Calculated properties

Crystal, Symmetry, Case, Method, Remark, Result
wurtzite GaN doped with 33.3% Er on the cation sites, -, "stress-free, one quasi-random Ga32Er16N48 cell", DFT (r2SCAN), not checked against measurements, kt² 9.8 %
zinc blende Al0.67Sc0.33N with Ca on 2.08% of the cation sites and Hf on 2.08% of the cation sites, -, "stress-free, one quasi-random Al30Sc16HfCaN48 cell", r2SCAN+rVV10, -, CN_eff(Al) 4.0; mean bond length at Al sites 1.914 angstrom; CN_eff(Sc) 4.0; mean bond length at Sc sites 2.075 angstrom; CN_eff(Ca) 4.0; mean bond length at Ca sites 2.245 angstrom
gas-phase dissociative ionization e⁻ + InMe3(OH2) → InMe2(OH2)⁺ + CH3 + 2 e⁻, -, -, r2SCAN-D4//ωB97X-D3(BJ), not checked against measurements, reaction threshold energy from thermochemistry at 0 K 7.74 eV
dissociative electron attachment to gas-phase Ta(OH)4 forming OH⁻ and Ta(OH)3, -, -, PBE0-D3(BJ)//ωB97X-D3(BJ), not checked against measurements, reaction threshold energy from thermochemistry at 0 K 2.88 eV
amorphous In-Zn-O with In:Zn = 1:2, -, "O atom (bonded to 1 In and 3 Zn; 3.09 Å from the defect) at an O vacancy holding one H (charge -1; as H on metal; the missing O was bonded to 2 In and 2 Zn; nearest metals Zn at 1.9 Å, Zn at 2.0 Å, In at 2.2 Å, In at 2.4 Å and Zn at 3.3 Å)", HSE06 on r2SCAN geometries, "such values missed their lab check; a learned potential made the glass; it may ionize in a larger cell; metals trap two of the electrons, and in HSE06 such forms are almost never as stable as charge +1", C_Q (e²qQ/h) of ¹⁷O 1.71 MHz
amorphous HfF4, -, "reaction Hf(CH3)* + F* + Al(CH3)3(g) → Hf(CH3)2* + AlF(CH3)2(g) at a top Hf atom (originally bonded to 6 F), 1.39 nm² cell", HSE06-D3(BJ)//r2SCAN+rVV10, not checked against measurements; one site of one small amorphous model, reaction energy for uptake of the ligand 0.21 eV
monoclinic HfO2, P21/c, "F on O's site next to a vacancy of O, in its lowest form at each charge", hybrid DFT (HSE06), the pair may not be bound; its two charges lie on unlike sites or axes; not checked against measurements, "(1+/2+) charge transition level above the VBM 3.77 eV; shift per unit pressure of the (+2/+1) defect level measured from the valence band edge, ET − EV -1 meV/GPa; d[EC − ε(+2/+1)]/dP 1 meV/GPa"
OsSi, Pm-3m, interstitial Si, RPBE + transition-state theory with r2SCAN vibrations, the same calculation in r2SCAN missed its lab check on diffusion in compounds; the barrier is too low for transition-state theory, "log10 Dd (Dd in cm²/s, diffusivity of the defect itself, T = 300 °C) -3.7"
"fluorinated wurtzite ZnO(10-10), with 11.9 F per nm²", -, "surface O atom (bonded to 2 Zn, and to Mo of the adsorbate; 1.7 Å below the adsorbate-free surface's top heavy atom) beside reacted MoO2Cl2 (split into ClMoO2 (on F, O and Zn) and Cl (on Zn)), coverage 0.75 per nm²", r2SCAN+rVV10, "the surface is metastable, as it has a lower form; other products may be lower", bond distance R(O–Zn) 1.99 angstrom; interatomic distance of the O-Mo bond (substrate to adsorbate) 1.90 angstrom
a-SiO2 with a surface OH coverage of 4.1 per nm², -, "tetraisopropoxohafnium adsorbed on a full inhibitor layer of bis(dimethylamino)dimethylsilane (bound by SiMe2(NMe2)2 + H* → SiC4H12N* + C2H7N; 2.1 per nm²), 1.45 nm² cell", r2SCAN+rVV10, one patch of a glass that a learned potential made; the slab has a lower form, "closest Hf···N contact, Hf of the molecule to N of an inhibitor 2.53 angstrom; z(Hf, precursor) − z(top heavy atom, undisturbed layer) 2.3 angstrom; Q_Bader(adsorbate) -0.05 e"
Si, P6_3/mmc, "interstitial H at the I3 (T2) stacking fault on (0001), charge +1", HSE06 on r2SCAN geometries, not checked against measurements, segregation energy at the most favorable site in or next to the fault (negative if bound) -0.014 eV
(0001) surface of 4H-SiC with every top-layer Si atom terminated by a single OH, -, "surface O atom (bonded to H and Si, and to Hf of the adsorbate; donating an H bond to O; level with the adsorbate-free surface's top heavy atom; one of 3 alike) beside intact adsorbed HfF4, coverage 1.02 per nm²", r2SCAN ΔSCF on r2SCAN+rVV10 geometries, "its lab check passed, but had no case like this; an idealized termination", oxygen 1s ionisation energy referred to the adsorbate-free surface's vacuum level after calibration against a single measured line 537.49 eV
NH2NH(ads) on F-precovered Rh(111) with an F areal density of 9.9 × 10^14 cm⁻², -, 1.01 nm² cell, rev-vdW-DF2, this method missed its lab check on clean surfaces, formation energy ΔEf with respect to gaseous NH3 and H2 -0.35 eV; ΔΔE_ads vs. clean surface (positive = weaker binding) -0.79 eV
the gas-phase dissociation SnMe3(NHtBu)⁻ → SnMe2(NHtBu) + CH3⁻, -, -, ωB97M-V//ωB97X-D3(BJ), not checked against measurements; the ion is at best metastable, dissociation energy at 0 K 2.25 eV
bare Cu(100), -, "etch step CHF3(g) → CHF2 (on 1 Cu) + F (on 3 Cu) (CHF3 breaking its C-F bond), 1.01 nm² cell", rev-vdW-DF2//r2SCAN+rVV10, not checked against measurements, "reaction barrier with respect to the adsorbed reactant 1.55 eV; ETS relative to the separated reactants 1.42 eV; Ea,rev 1.26 eV; overall barrier height, max(Ej − Ei) for state j after state i 1.55 eV"
Au, -, "nearest-neighbor Va_Au–Ag_Au pair, in the lowest form on its migration path", RPBE, a rival form or path lies close; the same calculation in PBEsol missed its lab check, isotropic elastic dipole (positive for lattice expansion) -5.9 eV